Computed values

1. one Y atom on free-standing monolayer 1H-MoS2 with a vacancy of one Mo and three of its S neighbours (cut from the upper face): r2SCAN+rVV10 (remark: not checked against measurements; assumes that the spin changes freely; leaving the opening costs more) penetration barrier from above, relative to the landing site 0.69 eV, crossing barrier from the lower face to the upper face, with the landed adatom as initial state 0.52 eV
2. one In adatom on free-standing monolayer h-BN with a four-atom hole (one N and its three neighbours) whose 6 rim atoms each carry one H: RPBE on r2SCAN+rVV10 geometries (remark: not checked against measurements) cross-layer diffusion barrier starting at the landing site 1.85 eV
3. single Pd atom on suspended monolayer h-BN with a B monovacancy, 4% biaxial tension applied: rev-vdW-DF2 on r2SCAN+rVV10 geometries (remark: not checked against measurements; leaving the opening costs more) cross-layer diffusion barrier starting at the landing site 1.01 eV
4. Au adatom on suspended single-layer 1H-MoS₂ with a single Nb_Mo substitution: HSE06+rVV10 on r2SCAN+rVV10 geometries (remark: not checked against measurements) cross-layer diffusion barrier starting at the landing site 5.92 eV
5. one Ta atom on a perfect GaSe monolayer without a substrate: RPBE on r2SCAN+rVV10 geometries (remark: not checked against measurements; a trap on the path costs more to leave; the highest hop lies on one face, not in the crossing) cross-layer diffusion barrier starting at the landing site 0.08 eV
6. lone Cu atom on a substrate-free h-BN monolayer having a single vacancy at an B site: RPBE on r2SCAN+rVV10 geometries (remark: not checked against measurements; assumes that the spin changes freely; leaving the opening costs more) cross-layer diffusion barrier starting at the landing site 0.57 eV
7. Ni adatom on free-standing O-doped 1H-WS₂ monolayer (one upper-face S replaced by O): r2SCAN+rVV10 (remark: not checked against measurements) penetration barrier from above, relative to the landing site 3.99 eV, crossing barrier from the lower face to the upper face, with the landed adatom as initial state 4.52 eV
8. one Au atom on free-standing monolayer 1T-PtSe2 with one Se vacancy in the upper face: RPBE on r2SCAN+rVV10 geometries (remark: not checked against measurements; from below, a trap on the path costs more to leave) penetration barrier from above, relative to the landing site 2.38 eV, crossing barrier from the lower face to the upper face, with the landed adatom as initial state 1.04 eV
9. Ca adatom on suspended graphene with a double vacancy in which 4 of the edge carbons are substituted by O: HSE06+rVV10 on r2SCAN+rVV10 geometries (remark: not checked against measurements) cross-layer diffusion barrier starting at the landing site 1.81 eV
10. C/1H-WS₂ (one C atom, free-standing monolayer, one top-side V_S): r2SCAN+rVV10 (remark: r2SCAN+rVV10 missed the one such barrier measured; bonds of the sheet break open; only between two bound sites, not for getting free) barrier to pass through the sheet from where it lands (from above) 5.20 eV, barrier to pass through the sheet from where it lands (from below) 0.95 eV
11. one V atom on free-standing monolayer 1H-MoS2 with a 21.8° tilt boundary of pentagons and heptagons, with S-S bonds: r2SCAN+rVV10 (remark: not checked against measurements; a trap on the path costs more to leave; leaving the opening costs more) cross-layer diffusion barrier starting at the landing site 0.08 eV
12. isolated Ti atom on free-standing monolayer h-BN with a tetravacancy (one N and its 3 neighbours removed) whose 6 rim sites are occupied by O: RPBE on r2SCAN+rVV10 geometries (remark: not checked against measurements) cross-layer diffusion barrier starting at the landing site 0.28 eV